Crystal	Symmetry	Method	min. optical phonon freq. at Γ (imag. as negative) [cm^-1]
Co<sub>3</sub>InAl<sub>2</sub>	No. 123	r²SCAN	122.8